First-principles data

Si dangling bond (backed by two Si and one Ge) with N in place of the Si near the interface of SiO2 on Si0.5Ge0.5(001) strained to Si, 0.8 Å into the Si0.5Ge0.5 from interface 2 by HSE06 hybrid DFT (remark: one site in one model; one charge is only metastable; this method missed its lab check) → defect transition level (0/-1) above EV of Si0.5Ge0.5 0.87 eV, defect transition level (-1/-2) above EV of Si0.5Ge0.5 0.98 eV